Within r²SCAN, cubic Zr2C (spin-orbit: if heavy) is found to have a resistivity at 300 K of a square wire 8 nm wide in r2SCAN, with any correction for spin-orbit coupling of 39.0 μΩ cm.

LiZnGaSi3AsSe (R-3m, No. 166) was studied in r²SCAN, where its volume equals 21 Å³/atom.

Fr2SiO3 (C2/m) was studied in PBEsol, where its volume equals 22 Å³/atom.

spinel Zr3N4 (temperature: 300, mass of: N, mass: 1.0) was studied in Boltzmann equation in r²SCAN, with N's mass set to 1, where its share of the lattice thermal conductivity that is tunnelling between modes at 300 K by the Boltzmann equation in r2SCAN, with one element's mass changed equals 2.70 %, its share of the heat-carrying phonons' scattering that is by four-phonon collisions at 300 K by the Boltzmann equation in r2SCAN, with one element's mass changed equals 7.8 %, its free path beyond which half of the heat is carried at 300 K by the Boltzmann equation in r2SCAN, with one element's mass changed equals 78.6 nm, its lattice thermal conductivity along a at 300 K by the Boltzmann equation in r2SCAN, with one element's mass changed equals 15.08 W/(m K), its lattice thermal conductivity along b at 300 K by the Boltzmann equation in r2SCAN, with one element's mass changed equals 15.08 W/(m K) and its lattice thermal conductivity along c at 300 K by the Boltzmann equation in r2SCAN, with one element's mass changed equals 15.08 W/(m K).

Within r²SCAN, the ScBO3(2 1 -1) surface (P21/c, No. 14) (remark: perhaps lowered by a distortion) is found to have a surface energy of 0.9 J/m2.

LaY3Rh3PtSbTe3 (R3m, No. 160) (temperature: 600, bands: hse06, carriers: holes, doping: 19) was studied in perturbation theory (r²SCAN), where its electronic permittivity, as AMSET was given it equals 16.9.

pyrite-type ZnSe2 (temperature: 900, bands: hse06, carriers: electrons, doping: 19) was studied in phonons at Γ and the response to a field (r²SCAN), where its static permittivity, as AMSET was given it equals 20.9 and its polar phonon's effective energy equals 21 meV.

CsCuO(O2) (P21/c, No. 14) was studied in r²SCAN+U, where its bulk modulus equals 17 GPa.

Within r²SCAN+rVV10, Ca2(O2)F2 (P21/m, No. 11) is found to have a formation energy of -3.3 eV/atom.

Within HSE06, Al2GeO5 (C2/c, No. 15) (temperature: 300) is found to have a lattice thermal conductivity in its best direction at 300 K by the Boltzmann equation in HSE06 of 17.41 W/(m K), a mean lattice thermal conductivity with one isotope of each element at 300 K by the Boltzmann equation in HSE06 of 16.00 W/(m K), a share of the heat-carrying phonons' scattering that is by four-phonon collisions at 300 K by the Boltzmann equation in HSE06 of 2.7 %, a free path beyond which half of the heat is carried at 300 K by the Boltzmann equation in HSE06 of 51.1 nm, a lattice thermal conductivity along a at 300 K by the Boltzmann equation in HSE06 of 15.43 W/(m K) and a lattice thermal conductivity along b at 300 K by the Boltzmann equation in HSE06 of 15.01 W/(m K).

Within r²SCAN, Hf3ON3 (P4/mmm) is found to have a density of 11.46 g/cm³, a cohesive energy of 7.24 eV/atom and a states at Fermi level of 0.161 per eV per atom.

Cs4Zn7Sn6Sb10 (R3c) (temperature: 300) was studied in r²SCAN, where its lattice thermal conductivity along c at 300 K by the Boltzmann equation in r2SCAN equals 1.24 W/(m K).

Within r²SCAN, Li2MgNbO2F3 (Imm2, No. 44) is found to have a volume of 10 Å³/atom.

NiPdO2 (Pmna, No. 53) was studied in r²SCAN+U, where its shear modulus equals 41 GPa and its Young's modulus equals 113 GPa.

Ca3ZnO (Pm-3m) was studied in r²SCAN, where its density equals 3.02 g/cm³, its energy above competing phases equals 55 meV/atom, its cohesive energy equals 3.45 eV/atom and its states at Fermi level equals 0.52 per eV per atom.

Within r²SCAN+rVV10, Tl6Ti2O6S (Pmmn) is found to have a calculated least direct gap of 2.04 eV.

Within r²SCAN, from the optical spectrum, RhTe (P4/nmm, No. 129) is found to have a plasma energy of the free electrons of 4.24 eV.

Rb3TlRe4Te10 (R3, No. 146) was studied in HSE06, where its calculated least direct gap equals 1.70 eV.

Within r²SCAN, CdZn2Te3 (Cc, No. 9) is found to have a shear modulus of 21 GPa and a Young's modulus of 54 GPa.

La3Mo2O10 (P1, No. 1) was studied in r²SCAN+U, where its calculated least direct gap equals 1.29 eV.

Within r²SCAN, Sc2NiAs2 (P63/mmc, No. 194) is found to have a volume of 18 Å³/atom.

Within r²SCAN, Ba3GaN3 (Pnma) (temperature: 300) is found to have a lattice thermal conductivity along c at 300 K by the Boltzmann equation in r2SCAN of 0.96 W/(m K).

Fe2Ni (I4/mmm, No. 139) was studied in r²SCAN, where its largest atomic moment equals 2.91 μB, its magnetisation equals 2.13 T, its size of the spin polarisation at Fermi level equals 60 % and its lead of parallel spins over the best other order equals 76 meV per magnetic atom.

Within r²SCAN, MnGeN2 (I-42d, No. 122) (temperature: 300) is found to have a share of the heat-carrying phonons' scattering that is by four-phonon collisions at 300 K by the Boltzmann equation in r2SCAN of 5.8 %, a free path beyond which half of the heat is carried at 300 K by the Boltzmann equation in r2SCAN of 274.6 nm and a rise in the lattice thermal conductivity in r2SCAN at 300 K with one isotope of each element of 4.1 %.